Computed values

Ir (Fm-3m), Br on Ir's site
functional: r²SCAN + defect scattering theory
dilute-limit defect resistivity per at.%: 5.31 μΩ cm per at.%

TiSi₂ (Fddd), chlorine diffusing interstitially, at rest Cl takes a site of Si and pushes that atom out, at the highest saddle for diffusion in three dimensions, Cl next to 4 Si and 4 Ti, host Si displaced off the lattice sites
functional: r²SCAN
closest Cl-Si contact: 2.41 angstrom
closest Cl-Ti contact: 2.49 angstrom
Cl–vacancy distance (vacancy on the nearest ideal Si site): 1.49 angstrom
jump length of Cl: 1.75 angstrom